Li2CaTe2 in P-3m1
functional: r2SCANh
volume per atom: 26.7 Å³/atom

BiGaSb2O8 in C2/c, no. 15, temperature: 300
functional: HSE06 hybrid DFT
c-axis κl at room temperature obtained by solving the BTE at the HSE06 level: 7.89 W/m·K